Calculations on C17H13CuIN3S [P-1] with r2SCAN+rVV10 yield a principal EFG component Vzz at the Cu site of 5.27 ×10²¹ V/m², a Cu quadrupolar asymmetry parameter ηQ of 0.07, a Cu NQCC (absolute value) of 28.0 MHz, a highest ν_NQR(Cu) of 14.0 MHz, a principal EFG component Vzz at the S site of 19.1 ×10²¹ V/m² and a S quadrupolar asymmetry parameter ηQ of 0.26.
Calculations on monoclinic YIn2PuSe4 [P2/m, monoclinic] with DFT-HSE06 yield a calculated band gap Eg of 1.43 eV.
Calculations on monoclinic Ca2AcPaSb4 [P2/m, monoclinic] with r2SCAN shifted to the HSE06 gap + spin-orbit coupling yield a RI (long-wavelength limit) of 4.06, an optical dielectric constant of 16.5, an index of refraction at 589 nm of 3.19, a birefringence in the long-wavelength limit of 0.268, a birefringence at 589 nm of 0.363 and a lowest photon energy with direct absorption coefficient α_dir ≥ 1 μm⁻¹ of 0.46 eV.
With DFT-r2SCAN, we obtain for TiRh6Ga [P4/mmm] an Im ε_inter at ħω = 0.5 eV of 86, an Im ε_inter at ħω = 0.75 eV of 64, an Im ε_inter at ħω = 1 eV of 63, an Im ε_inter at ħω = 1.25 eV of 54, an Im ε_inter at ħω = 1.5 eV of 54 and an Im ε_inter at ħω = 2 eV of 39.
With r2SCAN+rVV10, we obtain for monoclinic Zn(HSeO3)2·2H2O [P21/c, monoclinic] a ⟨q_Bader⟩(Zn) of 1.44 e, a ⟨q_Bader⟩(H) of 0.64 e, a ⟨q_Bader⟩(Se) of 2.08 e and a ⟨q_Bader⟩(O) of -1.18 e.
With r2SCAN+rVV10, we obtain for orthorhombic Rb2AgMnS4 [Fddd, orthorhombic] a ⟨q_Bader⟩(Rb) of 0.84 e, a ⟨q_Bader⟩(Ag) of 0.35 e, a ⟨q_Bader⟩(Mn) of 1.16 e and a ⟨q_Bader⟩(S) of -0.80 e.
With DFT-r2SCAN, we obtain for tetragonal Sr4Au3Bi [I4/mmm, tetragonal] a bare plasma frequency ωpl of 3.43 eV, a root mean square (RMS) electron velocity on the Fermi surface of 4.98 ×10⁵ m/s, a ρ0 × λ of 23.0 ×10⁻¹⁶ Ω m², a minimum plasma frequency of 3.25 eV, a highest plasma frequency ωp in any direction of 3.51 eV and a resistivity × MFP along the best axis of 21.9 ×10⁻¹⁶ Ω m².
Calculations on C4H4CoN2O6V2 [C2/c] with r2SCAN+rVV10 yield an antiferromagnetic transition temperature of 5.4 K, a mean-field ordering temperature of 7.7 K, a Curie–Weiss θ of -8.7 K, a bandwidth of the spin-wave dispersion of 1.4 meV, a maximum magnon velocity v_max of 0.81 km s⁻¹ and a slowest magnon speed of 0.48 km s⁻¹.